Calculated properties

| compound | case | method | remark | log10[uptake rate on Mo(110) / uptake rate on SiO₂] at 150 °C | log10[uptake rate on Mo(110) / uptake rate on SiO₂] at 250 °C | log10[uptake rate on Mo(110) / uptake rate on SiO₂] at 350 °C |
|---|---|---|---|---|---|---|
| clean (110) surface of molybdenum in comparison with amorphous SiO₂ bearing 4.1 OH per square nanometer | initial uptake of (cyclopentadienyl)trimethoxohafnium with no inhibitor, precursor partial pressure 10 Pa | transition-state theory on optB88-vdW//r²SCAN+rVV10 (no better than guessing on published processes) | r2SCAN+rVV10 missed its lab check on sticking probabilities; first steps on ideal surfaces, not a film's selectivity; one patch of a glass that a learned potential made; the slab has a lower form; this approach missed its lab check on selectivity; uptake on Mo(110) may be too high | 0.0 | 0.0 | 0.1 |